First-principles data

Within RPBE on r²SCAN geometries, the recoil ejection of F from the surface of reconstructed clean m-HfO2(001) surface, subsequently with O exchanged for 2 F (8.5 per nm²) (kick along the outward normal to the F atom, which has 3 F-Hf bonds to the surface and lies 2.54 Å below the highest atom, 1.06 nm² cell at 0 K) (remark: not checked against measurements) is found to have an energy required to fully detach neutral F without re-optimisation of any atomic positions of 6.71 eV.
Within r²SCAN, the recoil ejection of GeF from the surface of initially clean Ge(100)-p(2×2) (asymmetric dimers) with 3.1 HF/nm² added (kick along the outward normal to the group GeF as a whole, which has 3 Ge-Ge bonds to the surface and whose Ge lies 1.66 Å below the highest atom, 1.28 nm² cell at 0 K) (remark: this method missed its lab check on differences between elements' cohesive energies) is found to have a ΔE for removal of neutral GeF to infinity (all atoms frozen) of 5.05 eV.
The recoil ejection of Cl from the surface of Mo(110), with half a layer of O in threefold hollows (2×1), then modified (added Cl: 3.6 per nm²) (kick along the outward normal to the Cl atom, which has 3 Cl-Mo bonds to the surface and is outermost, 1.12 nm² cell at 0 K) was studied in PBEsol on r²SCAN geometries (remark: the same calculation in r2SCAN missed its lab check on differences between elements' cohesive energies), where its energy required to fully detach neutral Cl without re-optimisation of any atomic positions equals 4.37 eV.
Within HSE06 on r²SCAN geometries, the recoil ejection of SiCl from the surface of Si(100)-(2×1) with Cl-saturated dimers (1 Cl on each dimer Si) (kick 25° from the outward normal at a random open azimuth to the group SiCl as a whole, which has 3 Si-Si bonds to the surface and whose Si lies 1.94 Å below the highest atom, 1.18 nm² cell at 0 K) (remark: the same calculation in r2SCAN missed its lab check on differences between elements' cohesive energies) is found to have a ΔE for removal of neutral SiCl to infinity (all atoms frozen) of 6.27 eV.
The recoil ejection of SiH from the surface of slab of Si0.5Ge0.5(100)-(2×1) with one H at each end of every surface dimer (kick along the outward normal to the group SiH as a whole, which has 2 Si-Si and 1 Si-Ge bonds to the surface and whose Si lies 1.54 Å below the highest atom, 1.22 nm² cell at 0 K) was studied in RPBE on r²SCAN geometries (remark: not checked against measurements), where its ΔE for removal of neutral SiH to infinity (all atoms frozen) equals 6.19 eV.
The recoil ejection of OSiF3 from the surface of α-cristobalite SiO2(101) with 4.9 F per nm², then modified (O replaced by 2 F: 3.7 per nm²) (kick along the outward normal to the group OSiF3 as a whole, which has 1 O-Si bond to the surface and whose O lies 2.54 Å below the highest atom, 1.63 nm² cell at 0 K) was studied in HSE06 on r²SCAN geometries (remark: not checked against measurements), where its ΔE for removal of neutral OSiF3 to infinity (all atoms frozen) equals 6.23 eV.
The recoil ejection of AlBr from the surface of initially clean Al(110) with 4.4 Br atoms added per nm² (kick along the outward normal to the group AlBr as a whole, which has 7 Al-Al bonds to the surface and whose Al lies 2.31 Å below the highest atom, 0.90 nm² cell at 0 K) was studied in PBEsol on r²SCAN geometries (remark: the same calculation in r2SCAN missed its lab check on differences between elements' cohesive energies), where its ΔE for removal of neutral AlBr to infinity (all atoms frozen) equals 2.58 eV.